Computed values

DFT-PBEsol run on NiTe2 (nickel ditelluride), (10-10)-cut slab, t ≈ 10 Å, outermost Te atoms replaced with P finished: E_vac − E_F = 4.98 eV
DFT-r2SCAN run on Ta2Mo2CN (100) surface (I-4m2, tetragonal), 8.7 Å thin film finished: E_vac − E_F = 4.00 eV
DFT-r2SCAN run on LaPd2Zn (P63/mmc), (10-10) surface, 11.4 Å film finished: E_vac − E_F = 3.26 eV
DFT-PBE run on CoSi (cobalt monosilicide), (001)-cut slab, t ≈ 9 Å, outermost Co atoms replaced with Fe (remark: doubtful) finished: E_vac − E_F = 4.34 eV
DFT-PBEsol run on L10 CoPt (110) surface, 5.6 Å thin film finished: E_vac − E_F = 5.25 eV
DFT-PBE run on phi-AgIn2 (101) surface (I4/mcm, tetragonal), 8.9 Å thin film finished: E_vac − E_F = 3.92 eV
DFT-r2SCAN run on TiNbO4 (100) surface (I-4m2, tetragonal), 7.8 Å thin film finished: E_vac − E_F = 3.66 eV
DFT-r2SCAN run on L12 PtNi3 (Pm-3m), (111) surface, 8.4 Å film finished: E_vac − E_F = 4.83 eV
vdW-DF-C09 run on IrSi2 (Fm-3m), (111) surface, 9.8 Å film finished: E_vac − E_F = 5.13 eV
DFT-PBEsol run on BiSbTa2Se8, 2D sheet finished: E_vac − E_F = 5.44 eV
DFT-PBEsol run on CoNiAl2 (P21), (100) surface, 13.7 Å film finished: E_vac − E_F = 4.63 eV
DFT (LDA) run on HgPBr (Cm, monoclinic), 2D sheet, 2L (remark: doubtful) finished: E_vac − E_F = 3.58 eV